First-principles data

We ran LAK with a full core hole on r2SCAN geometries on an O atom (neighbours Ga at 1.74 Å (which has 3 O), Zn at 1.95 Å (4 O), Zn at 2.00 Å (4 O); 3.03 Å from the defect) at an O vacancy (charge +2; the missing O was bonded to 1 In, 1 Ga and 1 Zn; nearest metals Zn at 2.2 Å, Ga at 2.5 Å, In at 2.7 Å, Ga at 3.2 Å and In at 3.4 Å) in a-InGaZnO4 (cooling rate 3 K/ps) (broadening width 1 eV, energies corrected to reproduce the experimental peak in ZnO) (remark: not checked against measurements; a learned potential made the glass) and found that its peak absorption cross section at the oxygen K edge (1st peak out of 4) is 0.77 Mb, its O K-edge XAS intensity at the top of peak 2 of 4 (as a cross section) is 0.77 Mb, its O K-edge NEXAFS cross section at the 3rd of 4 maxima is 0.82 Mb and its O K-edge absorption cross section at the 4th of 4 peaks is 0.55 Mb. When an O atom (neighbours Ga at 1.87 Å (which has 4 O), Ga at 1.91 Å (4 O), Ga at 1.93 Å (4 O)) in amorphous In-Ga-O with In:Ga = 1:2 (defect-free quenched configuration #2, spectral broadening 1 eV, measured ZnO peak used as the energy calibration standard) is calculated with r2SCAN with half a core hole (remark: not checked against measurements; a learned potential made the glass), the peak absorption cross section at the oxygen K edge (1st peak out of 2) is 1.49 Mb and the O K-edge XAS intensity at the top of peak 2 of 2 (as a cross section) is 1.15 Mb. When an O atom (neighbours Ga at 1.88 Å (which has 4 O), Zn at 1.91 Å (4 O), Zn at 2.04 Å (5 O), Zn at 2.12 Å (5 O)) in amorphous Ga-Zn-O with Ga:Zn = 1:5 (defect-free quenched configuration #3, spectral broadening 1 eV, measured ZnO peak used as the energy calibration standard) is calculated with LAK with a full core hole on r2SCAN geometries (remark: not checked against measurements; a learned potential made the glass), the maximum cross section σ_max of the sole O K-edge absorption peak is 1.12 Mb.